InGaZnO4 (amorphous), O atom (bonded to 1 In and 3 Zn at 2.00 to 2.23 Å), sample 6, generated by quenching, no defect introduced
functional: HSE06 on r²SCAN geometries
remark: such values missed their lab check; a learned potential made the glass
C_Q(¹⁷O): 3.10 MHz

SiO2 (amorphous, 1.4 free OH/nm²), one impact of a neutral 5 eV H atom, incidence: normal, impact parameters: 0.34 Å (O, 0.6 Å deep) and 1.46 Å (Si, 1.2 Å deep), slab temperature: 0 K, depth origin: topmost host atom, positive downward
functional: r²SCAN molecular dynamics
remark: one trajectory, not a mean; a learned potential made the glass
increase in potential energy at t = 0.3 fs: -0.02 eV
increase in potential energy at t = 2.3 fs: 0.04 eV
increase in potential energy at t = 4.4 fs: 0.48 eV
increase in potential energy at t = 6.7 fs: 1.62 eV
increase in potential energy at t = 8.2 fs: 3.77 eV
increase in potential energy at t = 9.9 fs: 1.49 eV